Simulation summary

[r²SCAN+D4] PSI2Br [Pnma]: E_f = -0.18 eV per atom
[GGA-PBE] hexagonal CoNiP [P-62m]: E_f = -0.58 eV per atom
[r²SCAN] Fe2OsSi [F-43m]: E_f = -0.20 eV per atom
[r²SCAN] lithium orthoniobate (Li3NbO4) [P-43m]: E_f = -2.58 eV per atom
[GGA-PBE] BaSnF6 [R-3]: E_f = -3.07 eV per atom
[r²SCANh] Sr3SnTeS7 [R3c]: E_f = -1.32 eV per atom
[r²SCAN+rVV10] K2Ti5O8N2 [Cm]: E_f = -2.82 eV per atom
[GGA-PBE] CsLaIrO6 [P312]: E_f = -1.48 eV per atom